| Crystal | Case | Theory | Remark | Ta 4f7/2 relative binding energy (substrate line set to zero) [eV] |
|---|---|---|---|---|
| TaN(100) (cubic, clean, distorted) | surface Ta atom (bonded to 5 N, and to Cl of the adsorbate; level with the adsorbate-free surface's top heavy atom) beside reacted Cl2 (split into 2 × Cl (on Ta)), adsorption density 0.65 nm⁻² | PBEsol ΔSCF on r²SCAN+rVV10 geometries | its lab check passed, but had no case like this; the thin slab distorts; the surface is metastable, as it has a lower form; the slab is probably too thin, so it may be 0.4 eV off; other products may be lower | 0.13 |